Computed values

Within r²SCAN, an In atom (bonded to 5 O; to 6 O without the defect; 2.58 Å from the defect) at an O vacancy holding one H (charge +1; as H on metal; the missing O was bonded to 2 In, 1 Ga and 1 Zn; nearest metals Ga at 1.7 Å, Zn at 2.0 Å, In at 2.6 Å, In at 2.9 Å and Ga at 3.2 Å) in low-density a-InGaZnO4 model with ρ = 5.53 g·cm⁻³ (remark: not checked against measurements; a learned potential made the glass; without the cell's charged background, about 0.2 eV higher per unit of positive charge; with the core hole its sign may differ) is found to have an In 1s binding energy shift without final-state effects, relative to the In average in the defect-free film of 0.50 eV and an In 1s BE shift (initial state only, same atom, defective minus pristine) of 0.32 eV.